Simulation summary

[RPBE//rev-vdW-DF2] bond scission of adsorbed CH3C(C)CH2 that gives CH3C(C)CH* and H* on molybdenum (110) (remark: not checked against measurements): reaction energy E_rxn, non-interacting separate adsorbates = -0.47 eV
[r2SCAN+rVV10] unpassivated Ru(0001) surface, reaction GaMe3 → GaMe2* + Me* (dissociative adsorption), 1.01 nm² cell (remark: not checked against measurements): reaction energy at the most stable site found, from separated reactants to product = -2.55 eV